First-principles data

Ca2CoTeO6 (P21/c), at 300 K by r2SCAN+U => a-axis κ$_{ph}$ within one 100 nm crystallite 3.7 W m⁻¹ K⁻¹, intragranular κ$_{lat}$ along the b axis (grain size 100 nm) 3.6 W m⁻¹ K⁻¹, phonon thermal conductivity in the c direction inside one 100 nm grain 3.9 W m⁻¹ K⁻¹
TaCu$_2$AgSe$_4$ (P-42m), at 300 K by r2SCAN+rVV10 => a-axis κ$_{ph}$ within one 100 nm crystallite 2.3 W m⁻¹ K⁻¹, intragranular κ$_{lat}$ along the b axis (grain size 100 nm) 2.3 W m⁻¹ K⁻¹, phonon thermal conductivity in the c direction inside one 100 nm grain 1.5 W m⁻¹ K⁻¹
Ga$_2$NiCl$_8$ (C2/c), at 300 K by r2SCAN+U+rVV10 => a-axis κ$_{ph}$ within one 100 nm crystallite 0.87 W m⁻¹ K⁻¹, intragranular κ$_{lat}$ along the b axis (grain size 100 nm) 0.46 W m⁻¹ K⁻¹, phonon thermal conductivity in the c direction inside one 100 nm grain 1.5 W m⁻¹ K⁻¹
VCrSrO$_5$ (C2/c), at 300 K by r2SCAN+U => a-axis κ$_{ph}$ within one 100 nm crystallite 3.3 W m⁻¹ K⁻¹, intragranular κ$_{lat}$ along the b axis (grain size 100 nm) 3.1 W m⁻¹ K⁻¹, phonon thermal conductivity in the c direction inside one 100 nm grain 3.4 W m⁻¹ K⁻¹
TmSeO$_3$F (P2$_1$/c), at 600 K by r²SCAN => a-axis κ$_{ph}$ within one 100 nm crystallite 1.7 W m⁻¹ K⁻¹, intragranular κ$_{lat}$ along the b axis (grain size 100 nm) 1.3 W m⁻¹ K⁻¹, phonon thermal conductivity in the c direction inside one 100 nm grain 1.3 W m⁻¹ K⁻¹
CuMnIn4S8 (R3m), at 300 K by r²SCAN (remark: metallic, and in good metals electrons carry most of the heat; the lattice part leaves out scattering by electrons, so may be too high) => a-axis κ$_{ph}$ within one 100 nm crystallite 2.1 W m⁻¹ K⁻¹, intragranular κ$_{lat}$ along the b axis (grain size 100 nm) 2.1 W m⁻¹ K⁻¹, phonon thermal conductivity in the c direction inside one 100 nm grain 2.0 W m⁻¹ K⁻¹
Mg2Ni2Ta2O9 (P-3c1), at 600 K by r2SCAN+U => a-axis κ$_{ph}$ within one 100 nm crystallite 3.1 W m⁻¹ K⁻¹, intragranular κ$_{lat}$ along the b axis (grain size 100 nm) 3.1 W m⁻¹ K⁻¹, phonon thermal conductivity in the c direction inside one 100 nm grain 2.6 W m⁻¹ K⁻¹
Er$_2$O$_2$S (P-3m1), at 300 K by r²SCAN => a-axis κ$_{ph}$ within one 100 nm crystallite 11 W m⁻¹ K⁻¹, intragranular κ$_{lat}$ along the b axis (grain size 100 nm) 11 W m⁻¹ K⁻¹, phonon thermal conductivity in the c direction inside one 100 nm grain 5.0 W m⁻¹ K⁻¹
Ga$_3$In$_2$P$_3$S$_3$ (Pmm2), at 600 K by r²SCAN => a-axis κ$_{ph}$ within one 100 nm crystallite 3.9 W m⁻¹ K⁻¹, intragranular κ$_{lat}$ along the b axis (grain size 100 nm) 1.1 W m⁻¹ K⁻¹, phonon thermal conductivity in the c direction inside one 100 nm grain 1.8 W m⁻¹ K⁻¹
Sr$_3$CrB$_3$O$_9$ (R-3), at 300 K by r2SCAN+U => a-axis κ$_{ph}$ within one 100 nm crystallite 2.1 W m⁻¹ K⁻¹, intragranular κ$_{lat}$ along the b axis (grain size 100 nm) 2.1 W m⁻¹ K⁻¹, phonon thermal conductivity in the c direction inside one 100 nm grain 2.8 W m⁻¹ K⁻¹
ScYCF$_2$ (P3m1), at 300 K by r²SCAN => a-axis κ$_{ph}$ within one 100 nm crystallite 4.4 W m⁻¹ K⁻¹, intragranular κ$_{lat}$ along the b axis (grain size 100 nm) 4.4 W m⁻¹ K⁻¹, phonon thermal conductivity in the c direction inside one 100 nm grain 2.6 W m⁻¹ K⁻¹
Pd$_3$MgO$_6$ (Cmmm), at 300 K by r²SCAN => a-axis κ$_{ph}$ within one 100 nm crystallite 12 W m⁻¹ K⁻¹, intragranular κ$_{lat}$ along the b axis (grain size 100 nm) 10 W m⁻¹ K⁻¹, phonon thermal conductivity in the c direction inside one 100 nm grain 17 W m⁻¹ K⁻¹